First-principles data

When gallium tantalate [Cmmm, No. 65] (uniaxial strain ∥ [010]: +1%) is calculated with vdW-DF2, the total energy per atom referenced to zero strain is 0.584 meV per atom and the uniaxial stress (tension positive) is 1.792 GPa. When HgZnSSe [P3m1, No. 156] (under biaxial strain of +3% in the (0001) plane, other dimensions fixed) is calculated with PET-MAD-S 1.6+D3(BJ) (machine-learned potential), the total energy per atom referenced to zero strain is 15.63 meV per atom and the mean in-plane normal stress in the tension-positive convention is 3.278 GPa. We ran r2SCAN+rVV10+SOC on LaH$_2$I [P$\bar{3}$m1, No. 164] (under +5.4% shear between [11$\bar{2}$0] and [0001]) and found that its total energy per atom referenced to zero strain is 1.551 meV per atom and its σ$_{shear}$ is 0.415 GPa. When Rh$_2$In$_2$Sn [P$\bar{3}$m1, No. 164] (-3% biaxial strain parallel to (0001)) is calculated with r²SCAN (remark: doubtful), the total energy per atom referenced to zero strain is 25.60 meV per atom. We ran BLYP+D3(BJ) on Zn$_3$S$_2$Se [I$\bar{4}$m2, No. 119] (under biaxial strain of -1.5% in the (100) plane, other dimensions fixed) and found that its total energy per atom referenced to zero strain is 4.706 meV per atom and its mean in-plane normal stress in the tension-positive convention is -2.351 GPa. We ran Stillinger-Weber (force field) on CdZn$_4$Se$_5$ [R3m, No. 160] (under biaxial strain of -2.25% in the (0001) plane, other dimensions fixed) and found that its total energy per atom referenced to zero strain is 11.36 meV per atom and its mean in-plane normal stress in the tension-positive convention is -3.464 GPa. We ran SevenNet-l3i5 (machine-learned potential) on WTiSi$_3$C$_5$ [P3m1, No. 156] (uniaxial strain ∥ [11$\bar{2}$0]: -2.4%) and found that its total energy per atom referenced to zero strain is 5.017 meV per atom and its uniaxial stress (tension positive) is -5.833 GPa. When MgCd4Se5 [R3m] (+2.4% biaxial strain in the (0001) plane) is calculated with r2SCAN+D3(BJ)-ATM, the total energy per atom referenced to zero strain is 8.587 meV per atom and the mean in-plane normal stress in the tension-positive convention is 2.020 GPa. When GeBi$_2$SeTe$_3$ [R3m, No. 160] (+2.4% biaxial strain parallel to (11$\bar{2}$0)) is calculated with r2SCAN+rVV10, the total energy per atom referenced to zero strain is 6.688 meV per atom and the mean in-plane normal stress in the tension-positive convention is 1.346 GPa. We ran HSE on SrPdPt2O6 [Cmmm] (+3% biaxial strain in the (100) plane) and found that its total energy per atom referenced to zero strain is 23.22 meV per atom and its mean in-plane normal stress in the tension-positive convention is 9.906 GPa. When HfRhNiCu [Pmmm, No. 47] (+1.6% biaxial strain parallel to (001)) is calculated with HSE (remark: doubtful), the total energy per atom referenced to zero strain is 6.154 meV per atom. We ran r²SCAN on silicon carbide [Imm2, No. 44] (+1.6% biaxial strain parallel to (100)) and found that its total energy per atom referenced to zero strain is 9.303 meV per atom and its mean in-plane normal stress in the tension-positive convention is 8.363 GPa.